Computed values

Crystal	Functional	Al-I distance in the transition state (breaking bond) [Å]	Magnitude of the transition state's imaginary frequency (rigid slab) [cm-1]	Net Bader charge on the adsorbate in the transition state [e]	Zero-point correction to the forward barrier [eV]
the reaction Al(CH3CH(CH2)CH3)2I* → Al(CH3CH(CH2)CH3)2* + I* on Al/Sc-terminated Al3Sc(111)	rev-vdW-DF2	3.64	17	-0.78	0.00
the reaction AlCpI* → Al(Cp)* + I* on Al-terminated Al3Ta(110)	rev-vdW-DF2	3.67	31	-0.54	0.00